tin substituting for gallium near the interface of amorphous Al2O3 on amorphous InGa3Zn2O8, a-InGa3Zn2O8 side of interface 1, d = 2.2 Å
functional: HSE
remark: one site in one model; shallow levels aren't counted
stable defect charge from VBM to CBM of amorphous InGa3Zn2O8: 1 e

interstitial H near the interface of amorphous HfO2 on amorphous InGa3Zn2O8, 6.0 Å into the amorphous HfO2 from interface 2, bonded to 1 O at charge +1, bonded to 2 Hf at charge -1
functional: r²SCAN
remark: one site in one model; shallow levels aren't counted
stable defect charge from VBM to CBM of amorphous InGa3Zn2O8: 1 e